DFT results

crystal & symmetry & system & theory & remark & result \\
\hline
tetragonal Pd5ZnBi & P4/mmm & phosphorus substitutional on bismuth, on 1 of 4 sublattice sites & HSE06 & - & energy of substitution -0.29 eV \\
trigonal CdMn2Br6 & P-31m & isolated sheet, 2L & HISS & - & net spin moment 1.11 μ_B/atom \\
tetragonal Ti2Nb3N5(110) slab & I4/mmm & film thickness 4.3 Å & HSE06 & - & calculated E_gap 0.00 eV \\
rhombohedral ZnOsF6 & R-3 & bismuth substitutional on osmium, on 1 of 4 sublattice sites & HSE06 & - & near-Fermi-level density of states (DOS, window half-width ≈ 0.4 eV) 0.132 states/eV per atom; near-EF spin polarization -100 %; total magnetic moment per cell 7 μB; largest on-site spin moment 1.384 μB \\
monoclinic Ba2PtZn2 & C2/m & gold substitutional on platinum, on 1 of 6 sublattice sites & N12 & doubtful: it includes the strain energy of another functional's geometry & energy of substitution 0.39 eV \\
hexagonal Ag3Zn3Al & P63/m & neutral antisite zinc on the aluminum sublattice, 28-atom host supercell, chemical potentials taken from the elemental phases & HSE06 & doubtful: it includes the strain energy of another functional's geometry & energy of formation -0.02 eV \\
orthorhombic CsRbAu2O2 & Immm & - & PBEsol & - & compression modulus 27 GPa \\
Ti4InGa & C2/m & - & PBEsol & - & heat of formation -0.28 eV per atom \\
orthorhombic Mg3RhAg & Cmcm & neutral carbon in an interstitial position, 30-atom host supercell, chemical potentials taken from the elemental phases & optB88-vdW & doubtful: it includes the strain energy of another functional's geometry & energy of formation 1.85 eV \\
KNa2P & Pmmn & - & r²SCAN & - & calculated Eg^dir 0.718 eV \\
Sr2Zr3O8 & C2/m & (110) surface, 11.2 Å film & HISS & - & calculated E_gap 5.93 eV \\
cubic cadmium oxide(111) slab & Pm-3n & film thickness 5.4 Å & PBEsol & - & E_vac − E_VBM 5.87 eV \\